Simulation summary

r²SCAN predicts that tetragonal Al2S2Se (I41md, tetragonal) has an atomic volume of 24.6 Å³ per atom. LDA gives C54-TiSi2 (remark: without LO-TO splitting) a maximum zone-center phonon frequency (no LO-TO splitting) of 445 1/cm.